DFT results

α-cristobalite SiO2(101) with 4.9 single silanols per nm², S atom (in HHfI2S; bonded to H and Hf; accepting an H bond from O) of the adsorbed product of the step O-HfI3* + H2S → O-HfI2(SH)* + HI (earlier: HfI4 binds at O-H and loses I as HI), coverage 0.61 per nm² by r2SCAN on r2SCAN+rVV10 geometries (remark: the product may have lower forms) → Bader charge of S (ground state) -0.47 e, Bader charge of S (with the core hole, counting its charge) -0.30 e, adsorbate's gain of Bader electrons with the core hole (which overstates the charge transfer) 0.15
SiC (silicon carbide) (P63mc), substitutional S on the C site at the (6,2) double Shockley stacking fault on the (0001) plane, 4H polytype, Zhdanov stacking sequence running towards the silicon face, in the 0 charge state by r2SCAN (VASP) (remark: the charge may not stay on the guest) → Bader charge of S (on the site nearest the fault plane) -1.6 e, shortest S-Si distance (on the site nearest the fault plane) 2.185 Å, displacement of S off its site (on the site nearest the fault plane) 0.00 Å, Bader charge of S (far from the fault) -1.6 e, shortest S-Si distance (far from the fault) 2.162 Å, displacement of S off its site (far from the fault) 0.07 Å
(-111)-oriented monoclinic HfO2 after surface hydroxylation (2.3 × 10¹⁴ terminal and 2.3 × 10¹⁴ bridging OH groups/cm²), S atom (bonded to H and C, and to Hf of the surface; donating an H bond to O) of intact adsorbed PhSH, surface concentration Γ = 0.76 nm⁻² by r2SCAN on r2SCAN+rVV10 geometries → Bader charge of S (ground state) -0.14 e, Bader charge of S (with the core hole, counting its charge) -0.14 e, adsorbate's gain of Bader electrons with the core hole (which overstates the charge transfer) 0.20
clean W(110), S atom (in C2H5S; bonded to C, and to 3 W of the surface) of the adsorbed product of the step EtSH → SEt* + H* (EtSH dissociates at a bond to H), surface concentration Γ = 0.88 nm⁻² by r2SCAN on r2SCAN+rVV10 geometries (remark: the product may have lower forms) → Bader charge of S (ground state) -0.71 e, Bader charge of S (with the core hole, counting its charge) -0.61 e, adsorbate's gain of Bader electrons with the core hole (which overstates the charge transfer) 0.77
hydroxylated α-Al2O3 (0001) facet with bridge-bonded OH at a surface concentration of 15.3/nm², S atom (in CH3O3S; bonded to 3 O and C; accepting 2 H bonds from O) of the adsorbed product of the step OH* + MeSO3H → O3SMe* + H2O, surface concentration Γ = 0.73 nm⁻² by r2SCAN on r2SCAN+rVV10 geometries (remark: the product may have lower forms) → Bader charge of S (ground state) 3.20 e, Bader charge of S (with the core hole, counting its charge) 2.34 e, adsorbate's gain of Bader electrons with the core hole (which overstates the charge transfer) 0.13
Ta (tantalum) (Im-3m), sulfur on the tantalum sublattice at the γ_us configuration for (110) slip by 1/2[1-11] by r2SCAN → Bader charge of S (on the site nearest the fault plane) -1.38 e, distance from S to its nearest atom (on the site nearest the fault plane) 2.521 Å, Bader charge of S (far from the fault) -1.30 e, distance from S to its nearest atom (far from the fault) 2.507 Å, relaxation volume (far from the fault) -2.2 Å³
gaseous thiophene, S atom (bonded to 2 C), isolated-molecule calculation by r2SCAN on r2SCAN+rVV10 geometries → Bader charge of S (ground state) 0.25 e, Bader charge of S (with the core hole, counting its charge) 0.05 e
Al3Sc (Pm-3m), S trapped at a vacancy of Al, S next to 8 Al and 4 Sc by r2SCAN → Bader charge of S -1.72 e, Bader volume of S 23.4 Å³